Computed values

compound, system, functional, remark, result
"Si(100)-(2×1), with one H on each dimer atom", "reaction Mo(NtBu)2(NMe2)2 → MoC12H30N4(H)* (in which the surface's Si-H bond parts, with what it took from the surface in brackets; Mo(NtBu)2(NMe2)2 = bis(tert-butylimido)bis(dimethylamido)molybdenum), 2.36 nm² cell", ωB97M-V//r2SCAN+rVV10, "r2SCAN+rVV10 missed its lab check on barriers; from a constrained structure, not a true saddle", "energy barrier with respect to the adsorbed state 0.43 eV; transition-state level, with the zero of energy at the separated reactants -0.40 eV"
"W (110), bare", "reaction Mo(PhEt)2 → C16H19Mo* + H* (by C-H scission; Mo(PhEt)2 = bis(ethylbenzene)molybdenum) at a full inhibitor layer of butanethiol (bound by BuSH → C4H9S* + ½ H2; 6.1 per nm²), less one molecule per cell,, surface cell area 1.48 nm²", optB88-vdW//r2SCAN+rVV10, not checked against measurements; an unconfirmed saddle; the reference layer relaxed to a lower form, energy barrier with respect to the adsorbed state 1.82 eV
amorphous HfO2 with 6.7 OH per 100 Å² of surface, "reaction C4H11O3Si* + H* → Si(nBu)(OH)3 at a full inhibitor layer of butyltrihydroxysilane (bound by Si(nBu)(OH)3 + OH* → SiC4H11O3* + H2O; 4.2 per nm²), surface cell area 1.19 nm²", ωB97M-V//r2SCAN+rVV10, r2SCAN+rVV10 missed its lab check on layers' densities and losses; one patch of a glass that a learned potential made; the reference surface relaxed to a lower form, "energy barrier 0.96 eV; reaction energy ΔE, products in the adsorbed state 0.32 eV; E_rxn, separated final state 2.70 eV; reaction energy for desorption of the gaseous product 2.37 eV"
clean (100) surface of TiN, "reaction [C2H5S2]* + MoCl5 → Cl* + [C2H5S2]MoCl4* at a full inhibitor layer of 1,2-ethanedithiol (bound by ethanedithiol → C2H5S2* + ½ H2; 3.4 per nm²), surface cell area 1.78 nm²", optB88-vdW//r2SCAN+rVV10, "not checked against measurements; its electronic state is in doubt; the adsorbed precursor is ionized, so this holds only at about one per cell; the reference layer relaxed to a lower form", energy barrier with respect to the adsorbed state 0.76 eV